Simulation summary

With r2SCAN+rVV10, we obtain for the reaction Si2H6(g) → SiH3* + SiH3* (dissociative adsorption) at the two atoms of one dimer (bare Ge and bare Ge) on otherwise H-saturated Si(001)(2×1) (cell cross-section 2.36 nm² parallel to the surface) a distance between Si and Ge at the transition state, the shorter of two bonds the reaction forms of 2.57 Å, a TS bond distance Si-Ge, longer of the two bonds formed in the reaction of 2.94 Å, a d(Si–Si) at the TS (bond cleaved) of 2.51 Å and a lower bound on the magnitude of the imaginary frequency at the transition state of 214 1/cm.